Q: What does DD-PBE0 give for an interstitial O2 molecule in a-InGaO with In:Ga = 1:1 (void-adjacent site where it sits as triplet O2 in charge state 0, neither O bonded to a metal) (remark: a learned potential made the glass; not checked against measurements, and a related check on crystals missed; one site in one model)?
A: The transition level (0/−2) below Ec is 1.14 eV, the acceptor level (0/−1) below Ec is 1.06 eV and the double acceptor level (−1/−2) below Ec is 1.23 eV.

Q: What does HISS give for V_O defect in amorphous In-Ga-Zn oxide, In/Ga/Zn = 1/3/6 (mean over samples) (remark: a learned potential made the glass; not checked against measurements)?
A: The EC − ε(+2/0) with each charge state at its lowest-energy site is 0.31 eV.

Task: estimate the HSE06 (relaxed in HSE06) result for interstitial O in amorphous In-Ga oxide (In:Ga = 1:5) (mean over sites) (remark: a learned potential made the glass; not checked against measurements, and a related check on crystals missed; the RPA puts such levels lower in energy).
Answer: transition level (0/−2) below Ec 1.38 eV

Task: estimate the HSE06 result for the O-site Cl dopant in amorphous InGaZnO (In/Ga/Zn = 3/2/1) (oxygen position formerly bound to one zinc (2.01 Å) and two indium atoms (2.04, 2.10 Å)) (remark: a learned potential made the glass; not checked against measurements; one site in one model; the ion has left its site, so it's more like an interstitial near a neutral vacancy).
Answer: transition level (+1/−1) below Ec -0.67 eV

Q: What does r²SCAN give for N_O in amorphous In-Zn oxide (In:Zn = 2:1) (at the oxygen site with four indium nearest neighbours at 2.05, 2.10, 2.20 and 2.34 Å prior to defect formation) (remark: a learned potential made the glass; not checked against measurements, and a related check on crystals missed; a single hole may be bound too weakly; one site in one model; in a larger cell the conduction band may take its electrons)?
A: The acceptor level (0/−1) below Ec is -0.33 eV and the acceptor level (0/−1) above Ev is 1.16 eV.

Task: estimate the HSE06 result for interstitial H in amorphous In-Ga-Zn oxide (In:Ga:Zn = 1:3:2) (mean over samples) (remark: a learned potential made the glass; not checked against measurements; the RPA puts such levels lower in energy; some of its traps are shallow in r2SCAN, and may ionise in a larger cell).
Answer: EC − ε(+1/-1) with each charge state at its lowest-energy site -0.33 eV

Task: estimate the HSE06 (relaxed in HSE06) result for the O-site N dopant in amorphous InGaZnO (In/Ga/Zn = 3/1/1) (on a threefold-coordinated O site with Zn (1.91, 1.94 Å) and In (2.10 Å) neighbors in the pristine host) (remark: a learned potential made the glass; not checked against measurements, and a related check on crystals missed; one site in one model; may include the glass's own relaxation).
Answer: acceptor level (0/−1) below Ec 0.09 eV and acceptor level (0/−1) above Ev 2.24 eV

Q: What does HSE06 give for the O-site N dopant in amorphous InGaZnO (In/Ga/Zn = 1/4/1) (in place of an O atom that had three Ga nearest neighbors at 1.85, 1.91 and 2.01 Å) (remark: a learned potential made the glass; not checked against measurements, and a related check on crystals missed; a single hole may be bound too weakly; one site in one model)?
A: The donor level (+1/0) below Ec is 0.32 eV, the acceptor level (0/−1) below Ec is 0.91 eV, the donor level (+1/0) above Ev is 2.38 eV and the acceptor level (0/−1) above Ev is 1.78 eV.

Task: estimate the r²SCAN result for the O-site Cl dopant in amorphous InGaZnO (In/Ga/Zn = 4/2/3) (mean value over the sites) (remark: a learned potential made the glass; not checked against measurements; some of its traps are shallow in r2SCAN, and may ionise in a larger cell).
Answer: transition level (+1/−1) below Ec -1.11 eV

Q: What does HSE06 give for a-In-Ga-Zn-O (In:Ga:Zn = 2:1:1) containing an O_i defect (at a site where it rests at charge 0 as a peroxide ion, with O bonded to In at 2.19 Å, In at 2.19 Å, and O bonded to Zn at 1.94 Å, Zn at 2.04 Å) (remark: a learned potential made the glass; not checked against measurements, and a related check on crystals missed; the RPA puts such levels lower in energy; one site in one model)?
A: The transition level (0/−2) below Ec is 0.91 eV.

Task: estimate the HSE06 result for the peroxide state of self-trapped holes (charge +2) in amorphous Ga-Zn oxide with cation ratio Ga:Zn = 5:1 (on atoms within a few Å of an O site at the top of the valence band, originally bonded to Ga at 1.90 Å, Ga at 1.90 Å, Zn at 2.07 Å, Ga at 2.29 Å) (remark: a learned potential made the glass; not checked against measurements, and a related check on crystals missed; one site in one model).
Answer: transition level (+2/0) below Ec 2.45 eV and transition level (+2/0) above Ev 1.05 eV

Q: What does r²SCAN give for substitutional N at the O site in amorphous In2O3 (at the oxygen site with four indium nearest neighbours at 2.17, 2.18, 2.29 and 2.37 Å prior to defect formation) (remark: a learned potential made the glass; not checked against measurements, and a related check on crystals missed; a single hole may be bound too weakly; one site in one model)?
A: The donor level (+1/0) below Ec is -0.31 eV and the donor level (+1/0) above Ev is 1.40 eV.

Task: estimate the HISS result for a-In-Ga-Zn-O (In:Ga:Zn = 1:2:1) containing an H_i defect (mean value over the sites) (remark: a learned potential made the glass; not checked against measurements; some of its traps are shallow in r2SCAN, and may ionise in a larger cell).
Answer: transition level (+1/−1) below Ec -0.20 eV and +1/-1 defect level depth below the conduction band edge (positive = below EC), after any hop to a lower-energy site in each charge state -0.21 eV

Task: estimate the HISS result for F_O in amorphous In-Zn oxide (In:Zn = 1:1) (oxygen position formerly bound to one zinc (1.95 Å) and two indium atoms (2.05, 2.11 Å)) (remark: a learned potential made the glass; not checked against measurements; one site in one model; the ion has left its site, so it's more like an interstitial near a neutral vacancy).
Answer: transition level (+1/−1) below Ec -0.65 eV

Q: What does HSE06 give for a single H trapped at an O vacancy in amorphous In–Ga–O with an In:Ga cation ratio of 3:1 (mean over 3 sampled sites with 4 In nearby) (remark: a learned potential made the glass; not checked against measurements; the RPA puts such levels lower in energy; leaves out sites that trap nothing; some of its traps are shallow in r2SCAN, and may ionise in a larger cell)?
A: The transition level (+1/−1) below Ec is -1.12 eV and the +1/-1 defect level depth below the conduction band edge (positive = below EC), after any hop to a lower-energy site in each charge state is -1.36 eV.

Q: What does HSE06 (relaxed in HSE06) give for O_i in amorphous InGaZnO4 generated with a cooling rate of 270 K/ps (at a site where it rests at charge 0 as a peroxide ion, with O bonded to In at 2.16 Å, In at 2.19 Å, Zn at 2.37 Å, and O bonded to Zn at 1.96 Å, Zn at 2.06 Å) (remark: a learned potential made the glass; not checked against measurements, and a related check on crystals missed; one site in one model; a lower form of another sort isn't counted)?
A: The acceptor level (0/−1) below Ec is 0.47 eV, the double acceptor level (−1/−2) below Ec is 1.40 eV, the acceptor level (0/−1) above Ev is 2.08 eV and the double acceptor level (−1/−2) above Ev is 1.14 eV.

Task: estimate the HISS result for interstitial oxygen in amorphous indium gallium oxide (In:Ga = 2:1) (site whose q = 0 optimized structure is a peroxide, cation distances 2.26 and 2.35 Å (both In) for one O, 1.93 Å (Ga), 2.21 Å (In) and 2.40 Å (In) for the other) (remark: a learned potential made the glass; not checked against measurements, and a related check on crystals missed; a single hole may be bound too weakly; one site in one model).
Answer: acceptor level (0/−1) below Ec 1.66 eV and acceptor level (0/−1) above Ev 1.86 eV

Q: What does r²SCAN+rVV10 + spin-orbit coupling give for palladium on the nitrogen site in freestanding monolayer h-BN (remark: the conduction band edge is a weakly bound state; such values missed their lab check)?
A: The donor level (+1/0) below Ec is 3.41 eV and the acceptor level (0/−1) below Ec is 0.73 eV.

Task: estimate the HISS result for an intact O2 molecule in the interstitial space of amorphous In–Ga–Zn oxide (In/Ga/Zn = 10/1/1) (in the configuration beside a void that for defect charge 0 is triplet-state O2, one oxygen atom having a 2.64 Å bond to indium and the other no bond to a metal) (remark: a learned potential made the glass; not checked against measurements, and a related check on crystals missed; one site in one model; includes a lasting rearrangement of the glass).
Answer: transition level (0/−2) below Ec 1.04 eV and double acceptor level (−1/−2) below Ec 0.99 eV

Task: estimate the HSE06 result for a-Ga2O3 with interstitial H (mean value over the sites) (remark: a learned potential made the glass; not checked against measurements; the RPA puts such levels lower in energy).
Answer: transition level (+1/−1) below Ec -0.04 eV, +1/-1 defect level depth below the conduction band edge (positive = below EC), after any hop to a lower-energy site in each charge state -0.04 eV and Ec − E(+1/-1) (q = -1: hydride only) -0.17 eV

Q: What does HISS give for an intact O2 molecule in the interstitial space of amorphous In–Ga–Zn oxide (In/Ga/Zn = 1/1/2) (void-adjacent site where it sits as triplet O2 in charge state 0, neither O bonded to a metal) (remark: a learned potential made the glass; not checked against measurements, and a related check on crystals missed; one site in one model)?
A: The transition level (0/−2) below Ec is 0.70 eV, the acceptor level (0/−1) below Ec is 0.99 eV and the double acceptor level (−1/−2) below Ec is 0.40 eV.

Task: estimate the HSE06 (relaxed in HSE06) result for N_O in amorphous In-Zn oxide (In:Zn = 1:2) (at an O site with original bond lengths of 1.92, 1.99 and 2.06 Å (Zn–O) and 2.28 Å (In–O)) (remark: a learned potential made the glass; not checked against measurements, and a related check on crystals missed; one site in one model).
Answer: donor level (+1/0) below Ec 0.03 eV, acceptor level (0/−1) below Ec 0.41 eV, transition level (+1/−1) above Ev 1.88 eV, donor level (+1/0) above Ev 2.07 eV and acceptor level (0/−1) above Ev 1.69 eV

Task: estimate the DD-PBE0 result for two H at a single O vacancy site in amorphous In Ga oxide with In and Ga in the atomic ratio 1:2 (mean value over the sites) (remark: a learned potential made the glass; not checked against measurements).
Answer: transition level (+2/0) below Ec 0.06 eV and +2/0 defect level depth below the conduction band edge (positive = below EC), after any hop to a lower-energy site in each charge state 0.11 eV

Task: estimate the HSE06 result for Cl_O in amorphous Ga-Zn oxide (Ga:Zn = 1:1) (on a threefold-coordinated O site with Ga (1.84, 1.89 Å) and Zn (1.91 Å) neighbors in the pristine host) (remark: a learned potential made the glass; not checked against measurements; one site in one model; includes a lasting rearrangement of the glass).
Answer: transition level (+1/−1) below Ec 0.08 eV

Q: What does HSE06 (relaxed in HSE06) give for an O vacancy in amorphous In-Zn oxide (In:Zn = 1:5) (150-atom sample no. 2) (remark: a learned potential made the glass; not checked against measurements; the RPA puts such levels lower in energy)?
A: The EC − ε(+2/0) with each charge state at its lowest-energy site is -0.58 eV.

Q: What does HSE06 give for N_O in amorphous Ga-Zn oxide (Ga:Zn = 2:1) (O site, first shell in the undefected cell: 2 Ga at 1.85, 1.92 Å + 2 Zn at 2.20, 2.24 Å) (remark: a learned potential made the glass; not checked against measurements, and a related check on crystals missed; a single hole may be bound too weakly; one site in one model; may include the glass's own relaxation)?
A: The donor level (+1/0) below Ec is 1.57 eV, the acceptor level (0/−1) below Ec is 1.38 eV, the donor level (+1/0) above Ev is 1.70 eV and the acceptor level (0/−1) above Ev is 1.89 eV.

Task: estimate the r²SCAN result for a-In-Ga-Zn-O (In:Ga:Zn = 5:1:6) containing an O_i defect (O_a–O_b peroxo species when q = 0, r(O_a–Zn) = 2.04 Å, r(O_a–In) = 2.22 Å, r(O_b–In) = 2.36, 2.44, 2.47 Å) (remark: a learned potential made the glass; not checked against measurements, and a related check on crystals missed; a single hole may be bound too weakly; one site in one model; includes a lasting rearrangement of the glass).
Answer: acceptor level (0/−1) below Ec 0.27 eV, double acceptor level (−1/−2) below Ec 0.90 eV, acceptor level (0/−1) above Ev 0.86 eV and double acceptor level (−1/−2) above Ev 0.23 eV

Task: estimate the r²SCAN result for Cl_O in amorphous In-Zn oxide (In:Zn = 5:1) (in place of an O atom that had three In nearest neighbors at 2.04, 2.11 and 2.15 Å) (remark: a learned potential made the glass; not checked against measurements; one site in one model; in a larger cell the conduction band may take its electrons; includes a lasting rearrangement of the glass).
Answer: transition level (+1/−1) below Ec -1.77 eV

Task: estimate the DD-PBE0 result for N_O in amorphous Ga-Zn oxide (Ga:Zn = 1:5) (at the oxygen site with four zinc nearest neighbours at 1.90, 1.95, 1.99 and 2.06 Å prior to defect formation) (remark: a learned potential made the glass; not checked against measurements, and a related check on crystals missed; a single hole may be bound too weakly; one site in one model).
Answer: donor level (+1/0) below Ec 1.94 eV, acceptor level (0/−1) below Ec 1.50 eV, donor level (+1/0) above Ev 1.65 eV and acceptor level (0/−1) above Ev 2.09 eV

Q: What does DD-PBE0 give for an interstitial O2 molecule in amorphous In-Zn oxide (In:Zn = 1:3) (at a site beside a void where it rests at charge 0 as a triplet O2 molecule, with O bonded to no metal, and O bonded to Zn at 2.47 Å) (remark: a learned potential made the glass; not checked against measurements, and a related check on crystals missed; one site in one model)?
A: The acceptor level (0/−1) below Ec is 0.81 eV.

Q: What does DD-PBE0 give for F on O's site in amorphous In-Ga-Zn oxide (In:Ga:Zn = 1:1:4) (at an O site originally bonded to Zn at 1.91 Å, Zn at 1.95 Å, Zn at 1.96 Å, In at 2.18 Å) (remark: a learned potential made the glass; not checked against measurements; one site in one model; includes a lasting rearrangement of the glass)?
A: The transition level (+1/−1) below Ec is -0.64 eV.

Task: estimate the HSE06 result for the O-site F dopant in amorphous InGaZnO (In/Ga/Zn = 3/1/2) (at an O site originally bonded to Zn at 1.94 Å, Ga at 1.95 Å, Zn at 2.06 Å, In at 2.24 Å) (remark: a learned potential made the glass; not checked against measurements; one site in one model; may include the glass's own relaxation; in a larger cell the conduction band may take its electrons; includes a lasting rearrangement of the glass).
Answer: transition level (+1/−1) below Ec -1.44 eV